DFT results

Within r²SCAN + spin-orbit coupling, monoclinic NiPt8Cu2 (space group C2/m, #12) is found to have a magnetic anisotropy constant K of 0.12 MJ/m³, an E_MCA of 0.12 meV per magnetic atom and a spin contribution to the magnetization of 0.13 T.
Conduction electrons in orthorhombic NbNiTe5 (space group Cmcm, #63) was studied in r²SCAN + spin-orbit coupling (remark: The undoped crystal's own electrons and holes change the coefficient by 10 μV/K or more up to 10²⁰ per cm³ at 300 K, up to 10²⁰ at 600 K and up to 10²¹ at 900 K, and the second set's often at heavier doping and lower temperature too. Those values hang on the overlap, and on giving electrons and holes the same relaxation time. r2SCAN can close a real gap. HSE06 gives these bands no gap), where its Seebeck coefficient (1e+18 cm⁻³ doping, 900 K) equals -3 μV K⁻¹, its Seebeck coefficient (1e+19 cm⁻³ doping, 900 K) equals -3 μV K⁻¹ and its Seebeck coefficient (1e+20 cm⁻³ doping, 900 K) equals -3 μV K⁻¹.
Rb2MnF6 (space group P63mc) was studied in r²SCAN+U, where its rms atomic displacement of rubidium per Cartesian direction at 298 K equals 0.140 angstrom, its rms atomic displacement of manganese per Cartesian direction at 298 K equals 0.115 angstrom and its rms atomic displacement of fluorine per Cartesian direction at 298 K equals 0.150 angstrom.
CrMnPd4Ga2 (space group P4/mmm) was studied in r²SCAN + spin-orbit coupling, where its magnetic anisotropy constant K equals 0.32 MJ/m³ and its E_MCA equals 0.12 meV per magnetic atom.
monoclinic SmVO3 (space group P21/c, #14) was studied in r²SCAN+U, where its energy offset ΔE to the next same-spin valence band equals 0.01 eV.
orthorhombic FeGaGe (space group Fddd, #70) was studied in r²SCAN + spin-orbit coupling, where its magnetic anisotropy constant K equals 0.21 MJ/m³ and its E_MCA equals 0.057 meV per magnetic atom.
orthorhombic ScVRu (space group Cmcm, #63) was studied in r²SCAN + spin-orbit coupling, where its V orbital magnetic moment (spin quantization axis along [1 −0.11 0]) equals -0.016 μB, its Ru orbital magnetic moment (spin quantization axis along [1 −0.11 0]) equals 0.004 μB, its V orbital magnetic moment (spin quantization axis along [1 0.47 0]) equals -0.011 μB and its Ru orbital magnetic moment (spin quantization axis along [1 0.47 0]) equals -0.001 μB.
Within r²SCAN with HSE06 band edges, interstitial W in Ba2WO3F4 (space group Cc) (in the growth that favours it most) (remark: further charges may be stable) is found to have a defect formation energy of the +6 charge state for EF at the valence band edge of -15.66 eV, a defect formation energy of the +5 charge state for EF at the valence band edge of -13.66 eV, a defect formation energy of the +4 charge state for EF at the valence band edge of -10.67 eV, a defect formation energy of the +3 charge state for EF at the valence band edge of -7.35 eV, a defect formation energy of the +2 charge state for EF at the valence band edge of -2.96 eV and a defect formation energy of the +1 charge state for EF at the valence band edge of 0.89 eV.
Within HSE06 + spin-orbit coupling, valence-band holes in monoclinic Bi2Ge3S6 (space group C2/m, #12) is found to have a (PF/τ)_max (300 K, abs(S) ≥ 100 μV/K) of 5.5 ×10¹⁰ W/(m K² s).
triclinic Rb2CaPd3F12 (space group P-1, #2) was studied in r2SCAN, where its E_above_hull equals 43 meV per atom, its cohesive energy of the solid equals 3.77 eV per atom and its density ρ equals 4.25 g cm⁻³.
Within r2SCAN, monoclinic Ag2Al2SnS6 (space group C2/m, #12) (temperature: 300 K) is found to have a phonon thermal conductivity along the a axis of 3.0 W/m-K, a κ_lat (b axis) of 3.0 W/m-K and a c-axis lattice thermal conductivity of 3.0 W/m-K.
rhombohedral BaSrMgPd (space group R3m, #160) was studied in r²SCAN+rVV10, where its plasma energy ħω_p equals 2.41 eV, its vF,rms equals 4.37 ×10⁵ m/s, its resistivity–mean free path product (ρλ) equals 41.2 ×10⁻¹⁶ Ω m², its ωp,min equals 1.24 eV, its maximum Drude plasma frequency equals 2.82 eV and its resistivity–mean free path product along the best axis equals 31.9 ×10⁻¹⁶ Ω m².
Within r2SCAN, hexagonal RbHg3F9 (space group P6/mmm, #191) is found to have an electric field gradient Vzz at Hg of -6.79 ×10²¹ V/m² and an asymmetry parameter of the electric field gradient at Hg of 0.78.
tetragonal Nb2MoIr (space group P4/mmm, #123) was studied in r2SCAN, where its electric field gradient Vzz at Ir equals -24.5 ×10²¹ V/m², its asymmetry parameter of the electric field gradient at Ir equals 0.00, its magnitude of e²qQ/h at the Ir site equals 484 MHz and its maximum iridium nuclear quadrupole resonance (NQR) frequency equals 242 MHz.
orthorhombic Sr3Cr2O7 (space group Cmce, #64) was studied in r²SCAN+U, where its electron occupation of the 3d subshell per chromium atom equals 4.0, its chromium 3d band centre (filled states only, valence band top at zero) equals -3.39 eV, its electron occupation of the 2p subshell per oxygen atom equals 5.1 and its oxygen 2p band centre (filled states only, valence band top at zero) equals -2.79 eV.
Within r2SCAN, tetragonal NbNi6Zn (space group P4/mmm, #123) is found to have a spin-wave exchange stiffness D of 410 meV Å² and an Aex of 0.83 pJ/m.
Substitutional Zr on the Sc site in rhombohedral Lu3ScO6 (space group R-3, #148) (at (0, 0, 0.5) on the 3b Wyckoff position) was studied in r²SCAN with HSE06 band edges (remark: further charges may be stable), where its (-1/-3) CTL below the CBM equals 0.07 eV.
tetragonal Cs2NiI4 (space group P4/mmm, #123) was studied in r²SCAN+U+rVV10, where its Ni–I nearest-neighbor distance equals 2.69 angstrom and its Cs–I nearest-neighbor distance equals 3.88 angstrom.
hexagonal Sc10Sn3As3 (space group P-62m, #189) was studied in r2SCAN, where its energy of the lowest competing magnetic order relative to the lowest altermagnetic order equals 1.5 meV per magnetic atom.
Within r²SCAN + spin-orbit coupling, tetragonal Zr3Mn2Al (space group P4/mmm, #123) is found to have a magnetic anisotropy constant K of -0.038 MJ/m³ and an E_MCA of -0.014 meV per magnetic atom.
Within r2SCAN, Zr2Co2Ga (space group Immm) is found to have a spin-wave exchange stiffness D of 540 meV Å² and an Aex of 4.2 pJ/m.
orthorhombic VTc2O9 (space group Cmc21, #36) was studied in r2SCAN, where its minimum spin-wave velocity equals 0.51 km/s.
Within r²SCAN with HSE06 band edges, W on Bi's site in Sr4Bi2O9 (space group P21/c) (site 4e at 0.33 0.51 0.84, in equilibrium with the phases into which the crystal would decompose) is found to have a formation energy ΔEf with the Fermi level at the center of the bandgap of -0.47 eV.
TmAgSe2 (space group P212121) was studied in r2SCAN, where its √⟨u_a²⟩ of Se at 298 K equals 0.098 angstrom, its root mean square displacement (RMSD) of Se along the crystallographic b axis at 298 K equals 0.101 angstrom and its rms thermal displacement of Se atoms parallel to c at 298 K equals 0.099 angstrom.